Crystal; Case; Theory; Remark; C 1s core-level binding energy (CLBE, from the surface's pre-adsorption vacuum level, aligned to one measured peak) [eV]
α-cristobalite SiO2(101) with 4.9 single silanols per nm²; "C atom (in a molecule with no bond to the surface; bonded to H, 2 C and Ir; one of 8 alike) of intact adsorbed (1,3-cyclohexadiene)(methylcyclopentadienyl)iridium, coverage 0.61 per nm²"; PBEsol ΔSCF on r²SCAN+rVV10 geometries; its lab check passed, but had no case like this; 290.01
amorphous HfO2 with 6.7 F atoms/nm²; "C atom (bonded to 3 H and C; C-C 1.52 Å) of intact adsorbed Ru(EtCp)2, coverage = 0.84/nm2"; PBEsol ΔSCF on r²SCAN+rVV10 geometries; "its lab check passed, but had no case like this; one small patch, and a learned potential made the glass; the surface is metastable, as it has a lower form"; 289.98